{"compound": "Ti2Ni2In", "space_group": "P42/mnm", "system": "(100) face", "method": "the study of adsorption in HSE06+D4 (starting from r2SCAN's structures)", "adsorption energy ΔE_N calculated with HSE06+D4 [eV]": -2.35, "adsorption energy ΔE_O calculated with HSE06+D4 [eV]": -2.81, "HSE06-D4 adsorption energy of N relative to that of O [eV]": 0.465}
{"compound": "Y4CN", "space_group": "R-3m", "system": "(0001) face", "method": "the study of adsorption in HSE06+D4 (starting from r2SCAN's structures)", "adsorption energy ΔE_N calculated with HSE06+D4 [eV]": -2.67}